DFT results

amorphous InGaZnO4, O atom (bonded to 1 In, 1 Ga and 2 Zn; 3.50 Å from the defect) at an O vacancy holding one H (charge -1; as H on metal; the missing O was bonded to 1 In, 1 Ga and 1 Zn; nearest metals Ga at 1.4 Å, In at 1.7 Å, Zn at 2.2 Å, Zn at 3.3 Å and In at 3.5 Å)
functional: r²SCAN
remark: not checked against measurements; a learned potential made the glass; metals trap two of the electrons, and in HSE06 such forms are almost never as stable as charge +1; without the cell's charged background, about 0.2 eV higher per unit of positive charge; with the core hole its sign may differ
initial-state O 1s binding-energy shift (relative to its element's mean in the defect-free film): -0.16 eV
initial-state O 1s binding-energy shift (relative to the same atom without the defect): -0.08 eV